Calculated properties

rev-vdW-DF2 run on rock-salt germanium carbide finished: atomic volume = 10.5 A^3/atom
PBEsol run on ZnCdGa4O8 [F-43m], at 10 GPa finished: atomic volume = 10.4 A^3/atom
PBE run on WMoGe2Si2 [Amm2], +2% biaxial strain in the (001) plane finished: atomic volume = 15.0 A^3/atom
PET-OMat-S (machine-learned potential) run on Nb2W2Mo3 [R3m], at 20 GPa finished: atomic volume = 15.8 A^3/atom